First-principles data

[RPBE//r²SCAN+rVV10] clean silicon (001) surface with a 2×1 reconstruction, reaction C (second layer) + Si (top layer) → C (top layer) + Si (second layer) (direct exchange between the top two layers; the two bonded atoms swap places directly, with no adatom or vacancy to help), surface cell area 2.36 nm² (remark: not checked against measurements; a bare dimer is flat rather than buckled in some state): reaction energy = -0.38 eV, reaction energy (to the product, at the best site found) = -0.51 eV
[r²SCAN+rVV10] polar o-phase of Hf0.5Zr0.5O2 (Pca2₁), biaxially strained (+2%) (101) film, one Hf16Zr16O64 special quasi-random supercell, monodomain state, direction 1 the long axis and direction 3 the polar axis, with P measured from fluorite (remark: not checked against measurements): piezoelectric constant e33 = -1.57 C/m², piezoelectric constant e31 = -2.36 C/m², piezoelectric constant e32 = -1.69 C/m², piezoelectric constant e15 = -0.32 C/m², piezoelectric constant e24 = 0.73 C/m²
[HSE06 on r²SCAN geometries] amorphous In-Ga-Zn oxide (In:Ga:Zn = 2:3:1), O atom (bonded to 1 In, 1 Ga and 2 Zn; 3.41 Å from the defect) at an O vacancy (charge +2; the missing O was bonded to 1 In, 1 Ga and 1 Zn; nearest metals In at 2.8 Å, Zn at 2.9 Å, Ga at 3.1 Å, In at 3.3 Å and Ga at 3.5 Å) (remark: such values missed their lab check; a learned potential made the glass; includes a lasting rearrangement of the glass): quadrupole coupling C_Q of ¹⁷O = 1.67 MHz
[r²SCAN] amorphous-phase InGaZnO4, Zn atom (bonded to 4 O; 3.06 Å from the defect) at an O vacancy (charge +2; the missing O was bonded to 3 In and 1 Ga; nearest metals Ga at 2.1 Å, In at 2.3 Å, In at 2.4 Å, In at 2.5 Å and Zn at 3.1 Å) (remark: not checked against measurements; a learned potential made the glass; includes a lasting rearrangement of the glass; without the cell's charged background, about 0.2 eV higher per unit of positive charge; with the core hole its sign may differ): initial-state Zn 1s binding-energy shift (relative to its element's mean in the defect-free film) = -0.12 eV, initial-state Zn 1s binding-energy shift (relative to the same atom without the defect) = -0.17 eV
[scalar-relativistic PBE0] Al + Zr system (two neutral atoms in free space), collision: head-on, energy: CM frame, electronic state: lowest found (remark: not checked against measurements): distance of closest approach (at 1 eV) = 1.957 Å, distance of closest approach (at 3 eV) = 1.806 Å, distance of closest approach (at 10 eV) = 1.563 Å, distance of closest approach (at 30 eV) = 1.304 Å, distance of closest approach (at 100 eV) = 1.014 Å, distance of closest approach (at 300 eV) = 0.736 Å
[r²SCAN-D4//ωB97X-D3(BJ)] gas-phase DEA reaction WOCl4(AsH3) + e⁻ → WOCl3(AsH3) + Cl⁻ (remark: not checked against measurements): thermochemical threshold energy at 0 K = -0.78 eV
[RPBE//rev-vdW-DF2] the reaction CCHCHCHCCHO* + O* → CCCHCHCCHO* + OH* on Mo(111): activation barrier from the separately adsorbed reactants = 0.97 eV
[TASK on r²SCAN geometries] 3C-SiC (F-43m) at a substitutional In doping level of 4.5×10²⁰/cm³ (0.926% of C sites), neutral dopants arranged periodically, fixed undoped r2SCAN cell, without spin-orbit interaction (remark: not checked against measurements): band velocity relative to the undoped band's (corrected for the array's band folding, valence band, at the level that one hole per dopant would reach) = 0.96, spectral weight kept by the unfolded band (valence band, at the level that one hole per dopant would reach) = 84 %, share of the band on In (valence band, at the level that one hole per dopant would reach) = 0.3 %, share of the band on the replaced atom before doping (valence band, at the level that one hole per dopant would reach) = 0.7 %
[r²SCAN+rVV10] GaN (wurtzite), Mg content 4.17% and Zr content 4.17% of cation sites, no applied stress, one SQS realization with cell contents Ga44Mg2Zr2N48: mean Bader charge of Ga = 1.66 e, mean Bader charge of Mg = 1.69 e, mean Bader charge of Zr = 2.31 e, mean Bader charge of N = -1.69 e
[CCSD(T)//ωB97X-D3(BJ)] the gas-phase dissociative electron attachment e⁻ + S3 → S2 + S⁻, parent molecule: trisulfur (remark: not checked against measurements; spin-contaminated): thermochemical threshold energy at 0 K = 0.45 eV
[ωB97X-D3(BJ)] gas-phase abstraction reaction of O atoms with SiH(CH3)3 to give SiH(CH2)(CH3)2 and OH: C-H distance (reacting bond in the first reactant) = 1.10 Å, C-H Mayer bond order (reacting bond in the first reactant) = 0.93, Hirshfeld charge on the C at the reaction site in the first reactant = -0.24 e
[r²SCAN] In-Ga-Zn oxide (amorphous, 2:1:1 metal atomic ratio), In atom (bonded to 5 O at 2.09 to 2.21 Å), quenched sample no. 7, free of defects (remark: such values missed their lab check, which had only other elements; a learned potential made the glass; the sign means little, as η is near 1): quadrupole coupling C_Q of ¹¹⁵In = 92 MHz, field-gradient asymmetry η = 0.99
[transition-state theory on rev-vdW-DF2//r²SCAN+rVV10] amorphous form of AlOF, ligand transfer F* + SiCl2(CH3)2 → Cl* + SiFCl(CH3)2, which hands Cl to a top Al atom (originally bonded to 4 F and 2 O), surface unit cell of 1.39 nm² (remark: r2SCAN+rVV10 missed its lab check on barriers; a higher saddle may lie on the way; one site of one small amorphous model; the barrier may be largely the molecule's release from another site; the starting site has a lower form): log10 of the rate constant of crossing the barrier in s⁻¹ (from the adsorbed state, 150 °C) = -2.0, log10 of the rate constant of crossing the barrier in s⁻¹ (from the adsorbed state, 250 °C) = 0.7, log10 of the rate constant of crossing the barrier in s⁻¹ (from the adsorbed state, 350 °C) = 2.6
[LDA] AlN (wurtzite), Ca content 16.7% and Zr content 16.7% of cation sites, (0001)-oriented film at -1% biaxial strain, single Al32Ca8Zr8N48 special quasirandom structure (remark: not checked against measurements): static permittivity perpendicular to c (at fixed strain) = 10.64, static permittivity along c (at fixed strain) = 13.26
[rev-vdW-DF2] surface reaction CHCHC(CHC)CHC_ads → CCHCCHC_ads + C2H2_ads over Ni(111): C-C distance in the transition state (breaking bond) = 1.97 Å, magnitude of the transition state's imaginary frequency (rigid slab) = 400 cm-1, net Bader charge on the adsorbate in the transition state = -1.39 e, zero-point correction to the forward barrier = -0.06 eV
[r²SCAN+rVV10] Cu (111), bare, reaction 2 CH3SO3* → C2H6SO3* + SO3* at a full inhibitor layer of methanesulfonic acid (bound by MeSO3H → CH3SO3* + ½ H2; 5.4 per nm²), 1.48 nm² surface unit cell: Bader charge of the reacting Cu atom at the transition state = 0.19 e, Bader charge of the reacting C atom at the transition state = 0.16 e, Bader charge of the reacting S atom at the transition state = 2.69 e
[r²SCAN+rVV10] a shorted capacitor of tetragonal (P4mm) PbTiO3 (001) between MoO2-ended SrMoO3(001) electrodes, 17 cation planes thick, ending in PbO, cubic perovskite SrMoO3 strained to fit the film, abrupt single-domain model, planes counted from the interface that the polarization points away from (remark: not checked against measurements): density of states at the Fermi level in cation plane 1 = 0.023 per eV per cation, density of states at the Fermi level in cation plane 2 = 0.035 per eV per cation, density of states at the Fermi level in cation plane 3 = 0.0013 per eV per cation, density of states at the Fermi level in cation plane 4 = 0.0025 per eV per cation, density of states at the Fermi level in cation plane 5 = 0.00034 per eV per cation, density of states at the Fermi level in cation plane 6 = 0.025 per eV per cation
[LDA] monoclinic (P21/c) HfO2 with Ba on 3.12% of the cation sites and compensating vacancies on 1.56% of the O sites, clamped to the polar phase's (001) plane at +1% biaxial strain, in its own lowest orientation, one quasi-random Hf31BaO63 cell (remark: not checked against measurements): energy relative to the polar Pca21 film = -33.8 meV per formula unit
[RPA@PBEsol//r²SCAN+rVV10] NH3 adsorbed on Si(110), with one H on each top Si atom, coverage 0.80 per nm², intact (remark: not checked against measurements): adsorption energy (negative if bound) = -0.10 eV
[scalar-relativistic ωB97M-V] Tc + Bi system (two neutral atoms in free space), lowest unrestricted SCF solution located (remark: unlike r2SCAN's): net number of unpaired spins (0.5 Å apart) = 2, net number of unpaired spins (1 Å apart) = 0.00, net number of unpaired spins (1.5 Å apart) = 0.00, net number of unpaired spins (2.2 Å apart) = 2, net number of unpaired spins (2.4 Å apart) = 2
[r²SCAN+rVV10] ZnEt2 adsorbed on hydroxylated monoclinic HfO2(001), with 7.6 bridging OH per nm², coverage 0.95 per nm², intact (remark: not checked against measurements): adsorption energy (negative if bound) = -1.18 eV
[ωB97M-V//ωB97X-D3(BJ)] gaseous Ir(O2CH)2, name: bis(formato)iridium (remark: not checked against measurements): vertical ionization energy = 8.81 eV, adiabatic ionization energy = 8.72 eV, vertical electron affinity = 1.26 eV
[r²SCAN molecular dynamics] SiO2, O recoil, α-quartz phase, primary knock-on atom with 2 bonds to Si, 180 atoms, T = 0 K, initial velocity along [-0.37 -0.63 1 -0.83] at 23° to one of its bond vectors, aimed 0.6 Å off the Si atom 1.5 Å ahead (remark: this method missed its lab check in oxides; the damage lies in a narrow window, as a stronger kick left none; from the kinematics of one head-on collision with a free atom): minimum Xe ion energy to give the threshold recoil (for any lasting damage) = 88.3 eV, minimum electron energy to give the threshold recoil (for any lasting damage) = 207 keV
[r²SCAN with HSE06 band edges] α-Si3N4 (P31c, trigonal), manganese interstitial, best-case growth conditions for incorporation, μ_Mn = -0.26 eV with the elemental standard state as zero (remark: a lower state may be missing; an unsure finite-size correction; not checked against measurements): formation energy with Fermi level at valence band top (charge -3) = 20.80 eV, formation energy with Fermi level at valence band top (charge -4) = 26.07 eV